First-principles data

reaction [Hf(OH)₂(H₂O)₆]²⁺ + NH₃ ⇌ [Hf(NH₃)(OH)₂(H₂O)₅]²⁺ + H₂O in aqueous solution by r²SCAN-D4/SMD//B3LYP-D4 with no outer waters (remark: not checked against measurements, and ωB97M-V/SMD's mean absolute error on binding constants is 8.1 log units) -> log Keq at 25 °C 2.8
reaction [RuOF₄(H₂O)] + HF ⇌ [RuOF₄(HF)] + H₂O in aqueous solution by ωB97M-V/SMD//B3LYP-D4 with no outer waters (remark: not checked against measurements, and ωB97M-V/SMD's mean absolute error on binding constants is 8.1 log units) -> log Keq at 25 °C -9.0, ΔrG⦵(25 °C) 51.1 kJ/mol
the aqueous equilibrium [TaF4(OH)(H2O)] + HF ⇌ [TaF5(H2O)2] by PBE0-D3(BJ)/SMD//B3LYP-D4 with no outer waters (remark: not checked against measurements, and ωB97M-V/SMD's mean absolute error on binding constants is 8.1 log units) -> log Keq at 25 °C -0.2
reaction [Hf(OH)₄(H₂O)₂] + H₃PO₄ ⇌ [Hf(HPO₄)(OH)₂(H₂O)₃] + H₂O in aqueous solution, ligand, in any protonation state: phosphate by LC-ωPBE-D3(BJ)/SMD//B3LYP-D4 with no outer waters (remark: not checked against measurements, and ωB97M-V/SMD's mean absolute error on binding constants is 8.1 log units) -> log Keq at 25 °C 11.4
aqueous equilibrium [NbO(O2)(OH)2(H2O)2]⁻ + H2O2 ⇌ [NbO(O2)2(H2O)2]⁻ + 2 H2O, ligand, in any protonation state: peroxide by ωB97M-V/SMD//B3LYP-D4 with 12 explicit outer waters (remark: not checked against measurements, and ωB97M-V/SMD's mean absolute error on binding constants is 1.8 log units) -> log Keq at 25 °C 5.4, ΔrG⦵(25 °C) -31.1 kJ/mol
addition of H⁺ and Cl⁻ to neutral [VO₂Cl(H₂O)₃] in water to form [VOCl₂(OH)(H₂O)₂] with elimination of H₂O by DLPNO-CCSD(T)/CBS//B3LYP-D4 plus ωB97M-V/SMD solvation with no outer waters and a literature proton hydration energy (remark: not checked against measurements, and ωB97M-V/SMD's mean absolute error on binding constants is 8.1 log units) -> log Keq at 25 °C 1.4
the aqueous equilibrium [TeOF2(OH)3]⁻ + HF ⇌ [TeOF3(OH)2]⁻ + H2O by PBE0-D3(BJ)/SMD//B3LYP-D4 with no outer waters (remark: not checked against measurements, and ωB97M-V/SMD's mean absolute error on binding constants is 8.1 log units) -> log Keq at 25 °C 3.9
the aqueous equilibrium [WO2F4]²⁻ + HF ⇌ [WOF5(OH)]²⁻ by ωB97M-V/C-PCM//B3LYP-D4 with no outer waters (remark: not checked against measurements, and ωB97M-V/SMD's mean absolute error on binding constants is 8.1 log units) -> log Keq at 25 °C -6.0